Simulation summary

Q: What does RPBE on rescaled r2SCAN geometries give for an isolated 0.39 nm thick (101) slab of Ta2Si (tantalum silicide) [No. 140] (6 atomic planes, Ta termination top and bottom, bulk-truncated d12(Ta–Si) = 0.34 Å, 300 K, I ∥ [1-1-1]) (remark: not checked against measurements)?
A: The ballistic Landauer conductance per width is 2.47 G₀/nm, the ballistic conductance per unit cross-sectional area is 0.484 ×10¹⁵ S/m², the bulk-normalized ballistic conductance per area is 1.09 and the (σ/τ)/(σ/τ)_bulk at equal constant τ is 0.764.

Q: What does HSE06 ΔSCF on r2SCAN+rVV10 geometries give for a Cl atom (bonded to Hf of the surface) of reacted PCl3 (split into Cl2P (on Hf and O) and Cl (on Hf)) on surface-hydroxylated m-HfO2(-111) (2.3 OH_t and 2.3 OH_br per nm²) (surface coverage 0.76 nm⁻²) (remark: its lab check passed, but had no case like this; other products may be lower)?
A: The Cl 2p3/2 BE (vs. E_vac of the adsorbate-free surface, one-point calibration to experiment) is 202.76 eV.

Task: estimate the dielectric-dependent range-separated hybrid r2SCAN result for Mn on Mo's site beside an adatom of H in free-standing monolayer 2H-MoTe2 (remark: the defect holds the carrier little better than the perfect sheet does; the same atoms are lower as another defect; such values missed their lab check).
Answer: double acceptor level (2-/-) above Ev 2.09 eV, double acceptor level (2-/-) below Ec -0.19 eV and ε(-1/-2) vs. vacuum -3.31 eV

Q: What does r2SCAN meta-GGA give for I trapped at a vacancy of Ni in NiAl [Pm-3m] (I next to 8 Al and 6 Ni, including the vacancy's formation, I taken from I2 gas, removed Ni referred to the pure element) (remark: not checked against measurements)?
A: The E_sol (no ZPE) is 6.87 eV and the zero-point-corrected energy of solution ΔE_sol is 6.89 eV.

Task: estimate the rev-vdW-DF2//r2SCAN+rVV10 result for O/Nb(110) with 26.1 O atoms nm⁻² adsorbed on the originally clean surface (0.92 nm² supercell) (remark: a rebuilt layer, which a real surface needn't reach; r2SCAN+rVV10 missed its lab check on level shifts).
Answer: E_vac − EF 4.90 eV and ΔΦ relative to the unmodified surface 0.18 eV

Q: What does r2SCAN meta-GGA give for an O atom (bonded to 2 In and 1 Ga; to 2 In and 2 Ga without the defect; 3.47 Å from the defect) at interstitial H (charge +1; as a hydroxyl; nearest metals Ga at 2.4 Å, Ga at 2.5 Å, In at 2.6 Å, Ga at 2.9 Å and In at 3.3 Å) in indium gallium oxide (amorphous, 1 In per 2 Ga) (remark: such values missed their lab check; a learned potential made the glass; includes a lasting rearrangement of the glass)?
A: The oxygen-17 quadrupolar coupling C_Q is 4.96 MHz and the ηQ is 0.78.

Q: What does r2SCAN+rVV10 give for the reaction O-H* + Ti(OiPr)4 → O-Ti(OiPr)3* + iPrOH (first ligand exchange) on hydroxylated β-Ga2O3(010), with 5.8 terminal OH and 5.8 bridging OH per nm² (1.37 nm² cell) (remark: crowded by its periodic images)?
A: The d(H–O) at the TS (bond formed) is 1.34 angstrom, the d(Ti–O) at the TS (bond formed) is 2.14 angstrom, the TS bond length of the O–H bond that is cleaved is 1.13 angstrom, the TS bond length of the Ti–O bond that is cleaved is 2.11 angstrom and the lower bound on the imaginary vibrational wavenumber of the transition state is 222 cm^-1.

Q: What does r2SCAN+rVV10 with spin–orbit coupling give for P_S in free-standing monolayer 2H-MoS2 under 4% biaxial tensile strain (remark: such values missed their lab check)?
A: The donor level (0/+) above Ev is -0.73 eV, the donor level (0/+) below Ec is 1.60 eV, the ε(+1/0) vs. vacuum is -6.63 eV, the acceptor level (-/0) above Ev is 0.46 eV, the acceptor level (-/0) below Ec is 0.42 eV and the ε(0/-1) vs. vacuum is -5.44 eV.